1. In3GaTe2SeS (P3m1), 2 + 2 superlattice: HSE06@PBE (remark: doubtful: a single step from semilocal orbitals may not be sound here) computed band gap 0.5 eV
2. GeZnO₂ (P4mm, no. 99): HSE06@PBE computed band gap 2.4 eV
3. ScInGa₂O₆ (P6̄m2, no. 187), superlattice with a 2 + 2 repeat: hybrid DFT (HSE06) computed band gap 3.6 eV
4. Sn₂Ge₂SSe₃ (Pm, no. 6), superlattice with a 2 + 2 repeat: TASK computed band gap 1.2 eV
5. WSeTe, sheet, two layers, turned 180°, Te over Se: HSE06@PBE computed band gap 1.3 eV
6. molybdenum diselenide, two-dimensional crystal: DFT (PBE) computed band gap 1.6 eV
7. In₄AsPSb₂ (P4̄2m, no. 111), superlattice with a 1 + 1 repeat: DFT (PBE) computed band gap 0.0 eV
8. CsRbSe (P4/nmm, no. 129), superlattice with a 1 + 1 repeat: hybrid DFT (HSE06) computed band gap 2.8 eV
9. LiSc (P4/nmm, no. 129), superlattice with a 4 + 4 repeat: DFT (LDA) computed band gap 0.0 eV
10. Nb₂CO (R3̄m, no. 166): DFT (PBEsol) computed band gap 0.0 eV
11. InAlSbAs (Pmm2, no. 25): PBE0 computed band gap 1.2 eV
12. indium monoselenide, two-dimensional crystal, two monolayers stacked with a 180° twist, selenium above selenium: PBE+D3(BJ) computed band gap 1.2 eV
13. CoPtAl₂ (P2₁, no. 4): DFT (PBEsol) computed band gap 0.0 eV
14. TaNbS₂Se₂ (P3m1, no. 156), superlattice with a 4 + 4 repeat: PBE+rVV10L computed band gap 0.0 eV
15. Pd₂CoNiGe₂Si₂ (Pm, no. 6), superlattice with a 1 + 1 repeat: DFT (PBE) computed band gap 0.0 eV
16. BaSrHf2O6 (P4/mmm): HSE06@PBE computed band gap 5.4 eV